First-principles data

Task: estimate the r2SCAN+rVV10 result for a surface Hf atom (bonded to 6 O, and to O of the adsorbate; 1.1 Å below the adsorbate-free surface's top heavy atom) beside reacted SOCl2 (split into ClOS (on Hf and O) and Cl (on Hf)) on clean m-HfO2(-111) (coverage 0.76 per nm²) (remark: other products may be lower).
Answer: shortest bond length Hf-O 2.05 Å, longest bond length Hf-O 2.25 Å and bond length Hf-O (to the adsorbate) 2.39 Å